{"formula": "η-Ti₄Cu₂O", "case": "point defect In_Cu, 1 of 8 replaced", "xc": "HSEsol", "cell spin magnetic moment [μB]": 6.507, "maximum local spin moment [μB]": 0.580}